First-principles data

Formula, Method, Remark, Result
Imma Ca3GeO(110) deposited on P6_3/mmc MoSe2(0001), r2SCAN+rVV10, -, separation work 0.679 J/m2; minimum distance across the interface d_min 2.72 angstrom; dipole potential step across the interface -1.57 eV
Al on Ga2AsP(001), DFT-r2SCAN, -, interface energy per unit area 0.523 J/m2
"Fm-3m Ag(111) deposited on P-3m1 CaMg2As2(0001), coincidence cell 2", r2SCAN+rVV10, this method failed a lab check: work of separation, separation work 1.13 J/m2
"P-4m2 AlGaAs2(112) [zincblende (110)] covered by Fm-3m RbF(100), coincidence cell 3", r2SCAN+rVV10 with HSE06 band edges, -, valence band offset Ev(film) − Ev(substrate) -2.01 eV; conduction band offset Ec(film) − Ec(substrate) 3.98 eV